DFT results

formula, symmetry, method, result
Y5Sc3Sb8, R-3m, HSE06 hybrid DFT, computed band gap 0.0 eV
CuMoF6, P-1, HSE06 hybrid DFT, sizes of the largest moments within atomic spheres (Mo) 1.06 μB; sizes of the largest moments within atomic spheres (Cu) 0.82 μB
La2Ge3, P-1, r2SCAN meta-GGA, mean Bader charge (La) 1.42 e; mean Bader charge (Ge) -0.95 e
Ba2Mg4ZnGa3, P-4m2, r2SCAN meta-GGA, width of hyperbolic range 0.00 eV; mean interband ε2 from 800 to 2500 nm 31
K2NaCrF6, Fm-3m, r²SCAN+U, Curie Weiss temperature -1.4 K
Ba5Rh2Zn5, C2/m, r2SCAN meta-GGA, colour CIELAB (L*) 77; colour CIELAB (a*) 2; colour CIELAB (b*) 1; colour CIELAB (C*) 2
LaC, C2/m, r2SCAN meta-GGA, mean Bader basin volume (La) 24.3 Å³; mean Bader basin volume (C) 16.2 Å³
Y2CuGe4O12, P-1, r²SCAN+U, mean Bader charge (Y) 2.31 e; mean Bader charge (Cu) 1.29 e; mean Bader charge (Ge) 2.49 e; mean Bader charge (O) -1.32 e
Ba4BiAsBr2, P2/m, r²SCAN with spin–orbit coupling, valence spin splitting 0.00 meV; valence spin splitting coefficient α 0.00 eV Å; conduction spin splitting 0.00 meV; conduction spin splitting coefficient α 0.00 eV Å
Cs3LaAc2S6, C2/m, r²SCAN with spin–orbit coupling, valence spin splitting 0.00 meV; valence spin splitting coefficient α 0.00 eV Å; conduction spin splitting 0.00 meV; conduction spin splitting coefficient α 0.00 eV Å
Mg2Ag5Ga4, Immm, r2SCAN meta-GGA, resistivity times mean free path along worst axis 18.5 ×10⁻¹⁶ Ω m²
Ti4CrSb2, I4/mcm, r2SCAN meta-GGA, resistivity times mean free path along worst axis 164 ×10⁻¹⁶ Ω m²; spin polarisation of current -12 %